{"formula": "amorphous InGaZnO4 of low density (4.75 g/cm³)", "case": "O atom (bonded to 2 In and 1 Ga; 3.81 Å from the defect) at an O vacancy holding one H (charge +1; as H on metal; the missing O was bonded to 1 Ga and 2 Zn; nearest metals Ga at 1.8 Å, Zn at 2.1 Å, Zn at 2.8 Å, In at 3.1 Å and Ga at 3.7 Å)", "xc": "LAK on r²SCAN geometries", "remark": "such values missed their lab check; a learned potential made the glass; the sign means little, as η is near 1", "¹⁷O C_Q [MHz]": -3.88}